DFT results

[ωB97M-V//r2SCAN+rVV10] LaF3(0001), reaction La* + 3 F* + 2 Sn(acac)2(g) → La vacancy + LaF(acac)2(g) + 2 SnF(acac)(g) at a top La atom (originally bonded to 9 F), 1.33 nm² cell (remark: r2SCAN+rVV10 missed its lab check on which materials etch): overall reaction energy per removed atom = 5.36 eV
[rev-vdW-DF2//r2SCAN+rVV10] β-ZrF4(100) with one added ZrF4 unit, reaction Zr* + 4 F* + 3 C2H6(g) → ZrF(C2H5)3(g) + 3 HF(g) at the added Zr atom (originally bonded to 6 F), 1.54 nm² cell (remark: r2SCAN+rVV10 missed its lab check on which materials etch): overall reaction energy per removed atom = 8.79 eV
[RPBE//r2SCAN+rVV10] β-ZrF4(100) carrying one extra ZrF4 formula unit, reaction Zr* + 4 F* + 3 CH4(g) → ZrF(CH3)3(g) + 3 HF(g) at the added Zr atom (originally bonded to 6 F), simulation cell with a 1.54 nm² cross-section parallel to the surface (remark: r2SCAN+rVV10 missed its lab check on which materials etch): overall reaction energy per removed atom = 7.05 eV
[r2SCAN+rVV10] bulk ZnO (space group P63mc), etch reaction ZnO(s) + 2 Hdmae(g) → Zn(dmae)2(g) + H2O(g) (dmae = 2-dimethylaminoethoxide): overall reaction energy per removed atom = 1.01 eV
[rev-vdW-DF2//r2SCAN+rVV10] bulk solid MgCl2 (space group R-3m), etch reaction MgCl2(s) + HI(g) → MgClI(g) + HCl(g) (remark: only r2SCAN+rVV10 has a lab check's verdict): overall reaction energy per removed atom = 2.37 eV
[rev-vdW-DF2//r2SCAN+rVV10] amorphous AlF3, reaction Al* + 3 F* + Sn(acac)2(g) → Al vacancy + AlF2(acac)(g) + SnF(acac)(g) at a top Al atom (originally bonded to 5 F), 1.39 nm² cell (remark: r2SCAN+rVV10 missed its lab check on which materials etch; one site of one small amorphous model): overall reaction energy per removed atom = 2.39 eV
[HSE06-D3(BJ)//r2SCAN+rVV10] 5-coordinated surface site of ScF3 (100), reaction Sc* + 3 F* + CH3OH(g) → Sc vacancy + ScF2(OCH3)(g) + HF(g) at a top Sc atom (originally bonded to 5 F), simulation cell with a 1.62 nm² cross-section parallel to the surface (remark: r2SCAN+rVV10 missed its lab check on which materials etch; the vacancy's form may be peculiar to r2SCAN+rVV10): overall reaction energy per removed atom = 6.29 eV
[ωB97M-V//r2SCAN+rVV10] bulk HfF4 (space group C2/c), etch reaction HfF4(s) + 3 CH3SH(g) → HfF(SCH3)3(g) + 3 HF(g) (remark: only r2SCAN+rVV10 has a lab check's verdict): overall reaction energy per removed atom = 5.56 eV
[rev-vdW-DF2//r2SCAN+rVV10] chlorinated monoclinic HfO2(-111), with 9.2 Cl per nm², reaction Hf* + 4 Cl* + 2 THF(g) → Hf vacancy + HfCl4(THF)2(g) at a top Hf atom (originally bonded to 4 O and 3 Cl), 1.31 nm² cell (remark: not checked against measurements; includes the strain of a crowded layer; may include a rearrangement of the surface): overall reaction energy per removed atom = -0.86 eV
[RPBE//r2SCAN+rVV10] a-Al2O3 with an areal fluorine density of 7.2×10¹⁴ cm⁻², reaction Al* + 3 F* + 3 SiBr4(g) → Al vacancy + AlBr3(g) + 3 SiFBr3(g) at a top Al atom (originally bonded to 2 O and 2 F), simulation cell with a 1.11 nm² cross-section parallel to the surface (remark: r2SCAN+rVV10 missed its lab check on which materials etch; one patch of a glass that a learned potential made; the surface is metastable, as it has a lower form): overall reaction energy per removed atom = 0.97 eV
[r2SCAN+rVV10] (001) SnF4 surface, reaction Sn* + 4 F* + 2 Hacac(g) → Sn vacancy + SnF2(acac)2(g) + 2 HF(g) at a top Sn atom (originally bonded to 6 F), simulation cell with a 1.65 nm² cross-section parallel to the surface (remark: this method missed its lab check on which materials etch): overall reaction energy per removed atom = 3.51 eV
[r2SCAN+rVV10] bulk GaF3 (space group R-3c), etch reaction GaF3(s) + 3 CH3OH(g) → Ga(OCH3)3(g) + 3 HF(g): overall reaction energy per removed atom = 3.74 eV